We ran r²SCAN+rVV10 on the (010) surface of SrBiO2I (space group Cmcm) and found that its surface energy is 0.39 J m-2.
We ran r²SCAN+U on the (001) surface of Sr2FeAl3O8 (space group P21) and found that its surface energy is 1.22 J m-2.